BaSrLa2V2O8 (space group Amm2, No. 38) by PBEsol+DMFT → largest lasting magnetic moment of any d shell in the paramagnetic regime 1.880 μ_B, highest instantaneous on-site magnetic moment of the d electrons 2.133 μ_B
CuO (space group P42/mmc, No. 131), Pb(Cu) defect, with 25% lead by PBEsol+DMFT → largest lasting magnetic moment of any d shell in the paramagnetic regime 0.408 μ_B, highest instantaneous on-site magnetic moment of the d electrons 0.908 μ_B
Ir3Co (space group Imm2, No. 44), (100) slab, film thickness 4.0 Å by PBEsol+DMFT → largest lasting magnetic moment of any d shell in the paramagnetic regime 1.255 μ_B, highest instantaneous on-site magnetic moment of the d electrons 1.791 μ_B, quasiparticle mass enhancement factor m*/m_b 1.750
Mn5Te4 (space group I4/m, No. 87) by PBEsol+DMFT → largest lasting magnetic moment of any d shell in the paramagnetic regime 2.258 μ_B, highest instantaneous on-site magnetic moment of the d electrons 2.854 μ_B